r2SCAN+rVV10 gives Sn2SiSe4 (space group P21/m) an electron occupation of the 5s subshell per tin atom of 1.9, a centre of gravity of the occupied Sn 5s states with respect to the top of the valence band of -5.53 eV, an electron occupation of the 5p subshell per tin atom of 1.7, an electron occupation of the 3p subshell per silicon atom of 2.3, an electron occupation of the 4p subshell per selenium atom of 4.5 and a centre of gravity of the occupied Se 4p states with respect to the top of the valence band of -2.52 eV.

r²SCAN gives IrOsSc2 (space group Fm-3m, no. 225) an electron occupation of the 3d subshell per scandium atom of 1.9, a centroid of the occupied Sc 3d PDOS (E_F = 0) of -2.18 eV, an electron occupation of the 5d subshell per osmium atom of 7.3, a centroid of the occupied Os 5d PDOS (E_F = 0) of -1.71 eV, an electron occupation of the 5d subshell per iridium atom of 8.1 and a centroid of the occupied Ir 5d PDOS (E_F = 0) of -2.56 eV.

r2SCAN+rVV10 predicts that MnAgTe4 (space group C2/m, no. 12) has an electron occupation of the 5p subshell per tellurium atom of 4.3 and a centroid of the occupied Te 5p PDOS (E_F = 0) of -3.16 eV.

r²SCAN predicts that OsLaSi (space group P4/nmm, no. 129) has an electron occupation of the 5d subshell per lanthanum atom of 2.2, a centroid of the occupied La 5d PDOS (E_F = 0) of -2.07 eV, an electron occupation of the 4f subshell per lanthanum atom of 0.2, a centroid of the occupied La 4f PDOS (E_F = 0) of -1.82 eV, an electron occupation of the 5d subshell per osmium atom of 7.1 and a centroid of the occupied Os 5d PDOS (E_F = 0) of -2.66 eV.

r²SCAN predicts that CuCoHf4 (space group P4/mmm, no. 123) has an electron occupation of the 5d subshell per hafnium atom of 3.2, a centroid of the occupied Hf 5d PDOS (E_F = 0) of -1.73 eV, an electron occupation of the 3d subshell per cobalt atom of 7.8, a centroid of the occupied Co 3d PDOS (E_F = 0) of -2.24 eV, an electron occupation of the 3d subshell per copper atom of 9.7 and a centroid of the occupied Cu 3d PDOS (E_F = 0) of -3.42 eV.

r2SCAN+rVV10 gives C12H7N3OS (space group Cc) an electron occupation of the 2p subshell per carbon atom of 2.7, a centre of gravity of the occupied C 2p states with respect to the top of the valence band of -4.95 eV, an electron occupation of the 1s subshell per hydrogen atom of 0.7, a centre of gravity of the occupied H 1s states with respect to the top of the valence band of -5.58 eV, an electron occupation of the 2p subshell per oxygen atom of 4.6 and a centre of gravity of the occupied O 2p states with respect to the top of the valence band of -3.64 eV.

r2SCAN+U predicts that Pd3CoO6 (space group Cmmm, no. 65) has an electron occupation of the 3d subshell per cobalt atom of 7.2, a centre of gravity of the occupied Co 3d states with respect to the top of the valence band of -3.26 eV, an electron occupation of the 4d subshell per palladium atom of 8.1, a centre of gravity of the occupied Pd 4d states with respect to the top of the valence band of -3.80 eV, an electron occupation of the 2p subshell per oxygen atom of 4.9 and a centre of gravity of the occupied O 2p states with respect to the top of the valence band of -4.27 eV.

r²SCAN predicts that Mo3Mn3C (space group Fd-3m) has an electron occupation of the 4d subshell per molybdenum atom of 5.2, a centroid of the occupied Mo 4d PDOS (E_F = 0) of -2.64 eV, an electron occupation of the 3d subshell per manganese atom of 5.7, a centroid of the occupied Mn 3d PDOS (E_F = 0) of -2.70 eV, an electron occupation of the 2p subshell per carbon atom of 3.2 and a centroid of the occupied C 2p PDOS (E_F = 0) of -4.90 eV.

r²SCAN predicts that Ir6MnW5 (space group Immm, no. 71) has an electron occupation of the 5d subshell per tungsten atom of 4.9, a centroid of the occupied W 5d PDOS (E_F = 0) of -3.34 eV, an electron occupation of the 3d subshell per manganese atom of 5.6, a centroid of the occupied Mn 3d PDOS (E_F = 0) of -2.75 eV, an electron occupation of the 5d subshell per iridium atom of 7.9 and a centroid of the occupied Ir 5d PDOS (E_F = 0) of -3.68 eV.

r²SCAN gives Hg4Pt (space group Im-3m, no. 229) an electron occupation of the 5d subshell per platinum atom of 9.3, a centroid of the occupied Pt 5d PDOS (E_F = 0) of -3.25 eV, an electron occupation of the 5d subshell per mercury atom of 10 and a centroid of the occupied Hg 5d PDOS (E_F = 0) of -7.41 eV.

r²SCAN predicts that Al3CrTa2 (space group R-3m, no. 166) has an electron occupation of the 5d subshell per tantalum atom of 4.0, a centroid of the occupied Ta 5d PDOS (E_F = 0) of -1.98 eV, an electron occupation of the 3d subshell per chromium atom of 5.2, a centroid of the occupied Cr 3d PDOS (E_F = 0) of -2.04 eV, an electron occupation of the 3p subshell per aluminum atom of 2.4 and a centroid of the occupied Al 3p PDOS (E_F = 0) of -3.80 eV.

r2SCAN+rVV10 gives C8H19N3O2SSn2 (space group P-1) an electron occupation of the 3p subshell per sulfur atom of 4.5 and a centre of gravity of the occupied S 3p states with respect to the top of the valence band of -1.23 eV.